Simulation summary

Within r2SCAN molecular dynamics, one impact of a neutral 25 eV Kr atom on bare monoclinic HfO<sub>2</sub>(-111) slab (perpendicular impact on a slab at 0 K, lateral offsets of 0.80 Å from O lying 1.2 Å below the uppermost host atom and 1.59 Å from Hf lying 1.2 Å below it, depth negative above that atom) (remark: one trajectory, not a mean) is found to have an instantaneous projectile kinetic energy (t = 48.9 fs) of 5.71 eV, an instantaneous projectile kinetic energy (t = 69.3 fs) of 2.95 eV, an instantaneous projectile kinetic energy (t = 138.4 fs) of 2.57 eV, an instantaneous projectile kinetic energy (t = 186.4 fs) of 3.18 eV, an instantaneous projectile kinetic energy (t = 234.4 fs) of 3.47 eV and an instantaneous projectile kinetic energy (t = 280.3 fs) of 3.48 eV.